First-principles data

## chalcopyrite MgSiN2 (I-42d), (110) surface, 4.9 Å film
PBEsol results
γ$_{surf}$: 2.2 J m⁻²

## FeB$_4$ (001) (Pnnm, #58), 9.0-Å-thick slab
LDA results
remark: doubtful: it includes the strain energy of another functional's geometry
γ$_{surf}$: 2.8 J m⁻²

## ordered Hf$_{0.5}$Zr$_{0.5}$O$_2$ (001) (P2$_1$/c, #14), 10.8-Å-thick slab
LDA results
remark: doubtful: it includes the strain energy of another functional's geometry
γ$_{surf}$: 1.6 J m⁻²

## zinc-blende InSb (110), 9.4-Å-thick slab
PBE results
γ$_{surf}$: 0.3 J m⁻²

## ordered Hg$_{0.5}$Zn$_{0.5}$S$_{0.5}$Se$_{0.5}$ (11-20) (P3m1, #156), 8.0-Å-thick slab
PBEsol+U results
remark: doubtful: it includes the strain energy of another functional's geometry
γ$_{surf}$: 0.2 J m⁻²

## zinc-blende GaAs (110) (F-43m, #216), 16.3-Å-thick slab
revPBE+D3 results
remark: doubtful: it includes the strain energy of another functional's geometry
γ$_{surf}$: 0.8 J m⁻²
observed: surface energy 0.87 J/m² ((110) face, fracture energy, fracture experiments)

## FePtNi$_2$ (110) (Pmmm, #47), 4.2-Å-thick slab
PBEsol results
γ$_{surf}$: 2.1 J m⁻²

## PbGeO3 (C2/m), (001) surface, 20.1 Å film
r²SCAN+rVV10 results
remark: doubtful: it includes the strain energy of another functional's geometry
γ$_{surf}$: 0.5 J m⁻²

## beta-Si$_3$N$_4$ (0001) (P6$_3$/m, #176), 4.4-Å-thick slab
PBE+D3(BJ) results
remark: doubtful: it includes the strain energy of another functional's geometry
γ$_{surf}$: 3.2 J m⁻²
observed: Si3N4 (phase not stated): mean surface energy 1.8 J/m² (powder, clean, not oxidised)

## rock-salt HfC (Fm-3m), (110) surface, 6.5 Å film
PBE results
remark: doubtful: it includes the strain energy of another functional's geometry
γ$_{surf}$: 3.7 J m⁻²
observed: HfC (phase not stated): mean surface energy 1.825 J/m² (1773 K, multiphase equilibrium)

## LaB6 (Pm-3m), (111) surface, 7.2 Å film
PET-OMAD-S (machine-learned potential) results
γ$_{surf}$: 1.6 J m⁻²

## HfZr$_2$NbN$_4$ (11-20) (P-6m2, #187), 7.7-Å-thick slab
PBEsol results
γ$_{surf}$: 2.7 J m⁻²

## ordered AlP$_{0.5}$As$_{0.25}$Sb$_{0.25}$ (11-20) (R3m, #160), 4.1-Å-thick slab
PBE results
γ$_{surf}$: 0.5 J m⁻²

## MnCo$_2$Ni (110) (Pmm2, #25), 6.1-Å-thick slab
SevenNet-0 (machine-learned potential) results
γ$_{surf}$: 1.4 J m⁻²

## NiSi (010) (Pmmn, #59), 14.6-Å-thick slab
PET-OMat-S (machine-learned potential) results
γ$_{surf}$: 1.7 J m⁻²

## Sn3Se2Te (Immm), (100) surface, 4.4 Å film
PET-OMAD-S (machine-learned potential) results
γ$_{surf}$: 0.2 J m⁻²

## A-La$_2$O$_3$ (001), 18.1-Å-thick slab
vdW-DF-cx results
remark: doubtful: it includes the strain energy of another functional's geometry
γ$_{surf}$: 1.0 J m⁻²

## YB4 (P4/mbm), (100) surface, 3.5 Å film
PBE results
γ$_{surf}$: 2.0 J m⁻²

## MgBe$_3$O$_4$ (010) (Cm, #8), 7.1-Å-thick slab
PBEsol+D3(BJ) results
remark: doubtful: it includes the strain energy of another functional's geometry
γ$_{surf}$: 1.7 J m⁻²

## Au$_6$Ag (001) (C2/m, #12), 12.7-Å-thick slab
EAM (force field) results
γ$_{surf}$: 1.3 J m⁻²

## B2 NiAl (Pm-3m), (110) surface, 16.4 Å film
PBEsol results
remark: doubtful: it includes the strain energy of another functional's geometry
γ$_{surf}$: 1.9 J m⁻²

## Ru$_2$CoSn (110) (Fm-3m, #225), 6.5-Å-thick slab
PBEsol results
γ$_{surf}$: 1.9 J m⁻²

## In2Ga2AlAs5 (R3m), (11-20) surface, 8.3 Å film
LDA results
remark: doubtful: it includes the strain energy of another functional's geometry
γ$_{surf}$: 0.7 J m⁻²

## ordered Cd$_{0.5}$Hg$_{0.5}$S$_{0.5}$Se$_{0.5}$ (11-20) (R3m, #160), 4.2-Å-thick slab
PBE results
remark: doubtful: it includes the strain energy of another functional's geometry
γ$_{surf}$: 0.2 J m⁻²